DFT results

We ran r2SCAN+rVV10 on initially bare 4H-SiC(11-20), after adsorbing 3.7 HCl per nm² (1.07 nm² cell) (remark: this method missed its lab check on level shifts) and found that its vacuum-referenced VBM of the slab's upper half is -6.29 eV and its CBM of the slab's upper half vs. vacuum is -4.25 eV.

When the InP(110) surface carrying 16.3 adsorbed oxygen atoms per nm², with no adsorbates beforehand (1.47 nm² cell) is calculated with HSE06//r2SCAN+rVV10 (remark: a rebuilt layer, which a real surface needn't reach; r2SCAN+rVV10 missed its lab check on level shifts), the vacuum-referenced VBM of the slab's upper half is -7.31 eV and the CBM of the slab's upper half vs. vacuum is -5.14 eV.